compound, symmetry, functional, 1/α at 30.4 nm (TDDFT) [nm], 1/α at 58.4 nm (TDDFT) [nm], TD-DFT reflectivity R at λ = 30.4 nm [%], TD-DFT reflectivity R at λ = 58.4 nm [%]
molybdenum rhenium boride (MoReB₂), Amm2, LDA, 15.3, 5.2, 1.01, 37.4